Compound	Symmetry	Case	Method	Result
Ca2MgRh4As3	P-4m2	P substituting for As (4-fold site), 1 in 12	r²SCAN	density of states within about 0.4 eV of the Fermi level 0.411 states/eV per atom
CrPt5	Amm2	Ni substituting for Cr, 1 in 6	HSE06	density of states within about 0.4 eV of the Fermi level 0.738 states/eV per atom; spin polarisation near the Fermi level -26.01 %; net spin moment of the cell 5.431 μB; largest spin moment on one atom 3.417 μB
Nb23ReAl8	#119	-	LDA	density of states within about 0.4 eV of the Fermi level 1.209 states/eV per atom
RhCo6	#139	Ni dopant on a Co site (Ni_{Co}) (site 2 of 3), 1/30 substitution	PBEsol	density of states within about 0.4 eV of the Fermi level 1.255 states/eV per atom; spin polarisation near the Fermi level -42.69 %; net spin moment of the cell 50.67 μB; largest spin moment on one atom 1.706 μB